Simulation summary

We ran r²SCAN+rVV10 on PaHCl in R3̄m, no. 166 and found that its field gradient Vzz (H) is 0.10 ×10²¹ V/m², its field gradient's asymmetry (H) is 0.00, its quadrupole coupling size (H) is 0.0071 MHz, its highest NQR line (H) is 0.0053 MHz, its field gradient Vzz (Cl) is 2.52 ×10²¹ V/m² and its field gradient's asymmetry (Cl) is 0.00.
When K₂CdTe₂ in Ibam, no. 72 is calculated with r²SCAN+rVV10, the field gradient Vzz (K) is -0.84 ×10²¹ V/m², the field gradient's asymmetry (K) is 0.67, the quadrupole coupling size (K) is 1.23 MHz, the highest NQR line (K) is 0.657 MHz, the field gradient Vzz (Cd) is 0.51 ×10²¹ V/m² and the field gradient's asymmetry (Cd) is 0.51.
When LuNiSn₄ in Cmmm, no. 65 is calculated with r2SCAN, the field gradient Vzz (Lu) is 1.53 ×10²¹ V/m², the field gradient's asymmetry (Lu) is 0.56, the quadrupole coupling size (Lu) is 129 MHz, the highest NQR line (Lu) is 26.7 MHz, the field gradient Vzz (Ni) is 0.72 ×10²¹ V/m² and the field gradient's asymmetry (Ni) is 0.07.
We ran r2SCAN on YCu₂Sn₂ in C2/m, no. 12 and found that its field gradient Vzz (Y) is 3.48 ×10²¹ V/m², its field gradient's asymmetry (Y) is 0.86, its field gradient Vzz (Cu) is 1.65 ×10²¹ V/m², its field gradient's asymmetry (Cu) is 0.84, its quadrupole coupling size (Cu) is 8.79 MHz and its highest NQR line (Cu) is 4.88 MHz.